* splitting of the silicon model compound SiH2(OH)-SiH(SiH3)2 at the Si-Si bond by HF in water, 3 further explicit waters, etchant at 1 mol/L, associative path: ωB97M-V/SMD//B3LYP-D4 (remark: this method missed its lab check) electronic energy of the product complex relative to the separated reactants -141.9 kJ/mol
* hexagonal lanthana, V_La-N_O complex, charge +1, spin 1/2, on the O site with 4 La at a mean 2.39 Å, about C1 symmetry, nucleus: La with 7 O at 2.36 to 2.67 Å, 3.93 Å from the atom with the most spin: PBEsol on HSE06 geometries net spin on the atom (in its Voronoi cell) 0.009 electrons
* P2O5-SiO2 glass with an atomic ratio Si:P of 8:1 (model composition Si32P4O74), reaction P=O + H2O → P(OH)-OH of one molecule with one P=O bond, at one 1.45 Å bond picked for a low transition state and for a low product, with the attacked P bonded to 4 O, and the double bond's O to 1 P: transition-state theory on r2SCAN+rVV10 (remark: not checked against measurements; the glass is a bond-switching model; may be several orders of magnitude too high; no tunnelling or back reaction) log10 of the rate constant in s⁻¹ (once the molecule is beside the bond, 25 °C) -5.5, log10 of the rate per bond in s⁻¹ (in equilibrium with the gas at 1 bar, 25 °C) -8.3
* Ru atom dissolved interstitially in amorphous LaAlO3, mean over cells' lowest sites: HSE06 on r2SCAN geometries (remark: not checked against measurements; a learned potential made the glass) transition level above valence band (+4/+3) 1.52 eV, transition level above valence band (+3/+2) 2.16 eV, transition level above valence band (+2/+1) 2.82 eV, transition level above valence band (+1/0) 3.59 eV, transition level above valence band (0/-1) 3.95 eV
* amorphous In-Ga-Zn oxide (In:Ga:Zn = 2:2:1), O atom (bonded to 2 In and 2 Zn at 1.92 to 2.13 Å), defect-free, quenched sample 1: LAK on r2SCAN geometries (remark: such values missed their lab check; a learned potential made the glass) quadrupole coupling C_Q of ¹⁷O 1.48 MHz
* gaseous NiMe⁻, anion of: methylnickel: ωB97M-V//ωB97X-D3(BJ) (remark: a ground state's spin is unsure) ground-state spin multiplicity 3
* reaction CH2CH* + O* → CH2C* + OH* on the Ir(111) surface: rev-vdW-DF2 (remark: this method missed its lab check) activation barrier from the separately adsorbed reactants 1.24 eV
* silicon adatom on the silicon-terminated (110) face of Pt2Si (I4/mmm), ideal cut, lowest-energy termination: PBEsol + transition-state theory with r2SCAN vibrations (remark: the same calculation in r2SCAN missed its lab check on pure metals' adatoms) log10 of the defect's own diffusion coefficient in cm²/s at 300 °C (across [-110]) -5.5, log10 of the surface mass-transport diffusivity δD in cm³/s at 100 °C (across [-110], stoichiometric crystal) -35.6, log10 of the surface mass-transport diffusivity δD in cm³/s at 300 °C (across [-110], stoichiometric crystal) -26.9, log10 of the surface mass-transport diffusivity δD in cm³/s at 400 °C (across [-110], stoichiometric crystal) -24.5